Formula, Symmetry, Method, Shear modulus [GPa], Young's modulus [GPa]
GaCsSe2, C2/c, DFT (r2SCAN), 7, 18